Simulation summary

rutile TiO2 with 1 Be for Ti and 1 interstitial Be in 8 formula units, lowest arrangement found, stress-free, space group P1, the ideal rutile cell's axes a ≤ b by GGA-PBEsol (remark: not checked against measurements; the rutile cell is partly reconstructed; undoped rutile TiO2 comes out much too soft; includes local shifts around the defects) => mean polar displacement of Ti along a 0.019 Å, mean polar displacement of Ti along b 0.015 Å, mean polar displacement of Ti along c 0.001 Å
gas-phase dissociation Si(NMe2)2(OMe) → Si(NMe2)2 + OCH3 by ωB97M-V//ωB97X-D3(BJ) (remark: not checked against measurements) => bond dissociation energy at 0 K 2.74 eV
clean (0001) surface of ruthenium, Cl atom (bonded to 3 Ru of the surface; one of 2 alike) of the adsorbed product of the step SiH2Cl* → SiH2* + Cl* (earlier: SiH2Cl2 dissociates at its bond to Cl), coverage 0.99 per nm² by PBEsol ΔSCF on r2SCAN+rVV10 geometries (remark: not checked against measurements; two H had left the Si atom beforehand, which the equation doesn't show; the product may have lower forms) => core-level Cl 2p3/2 binding-energy shift (relative to Cl bonded to Si in gaseous SiH2Cl2, after adding the adsorbate-free surface's work function) -2.41 eV
dangling bond on an O atom bonded to one Si, near the interface between SiO2 and Si(001), model 4, 7.4 Å into the amorphous SiO2 from interface 1 by HSE (remark: one site in one model; this method missed its lab check) => transition level above valence band of Si (0/-1) 0.01 eV
Ag in Fm-3m, unsupported (110) film with a thickness of 1.74 nm, made, 12 atomic layers, 300 K, current along [1-10] by r²SCAN (remark: not checked against measurements) => ballistic conductance per width 20.7 G₀/nm, ballistic conductance per cross-sectional area 0.920 ×10¹⁵ S/m², ratio to the bulk's ballistic conductance per area 1.01, ratio to the bulk's conductivity (at the same constant relaxation time) 0.968
Si(111), with one H on each top Si atom, reaction Si-H* + HfCl4 → Si-HfCl3* + HCl (ligand exchange on a hydrogen-ended surface), 1.15 nm² cell by transition-state theory on r2SCAN+rVV10 (remark: not checked against measurements) => log10 of the rate constant of crossing the barrier in s⁻¹ (from the adsorbed state, 300 °C) -5.0, log10 of the rate constant of crossing the barrier in s⁻¹ (from the adsorbed state, 400 °C) -2.3
PdAl2 in Fm-3m by GGA-PBEsol (remark: not checked against measurements) => electron-phonon coupling constant λ 0.384, transport electron-phonon coupling constant λ_tr 0.381, logarithmic average phonon energy ω_log 17.5 meV
MoSi2 in I4/mmm, Ag_Si defect, rich limits set by the pure elements or spontaneous vacancies, ignoring other compounds by RPBE on r2SCAN geometries (remark: not checked against measurements; may not be converged with the cell's size) => solution energy (Mo-rich, Ag from bulk Ag) 2.09 eV, solution energy (Si-rich, Ag from bulk Ag) 2.78 eV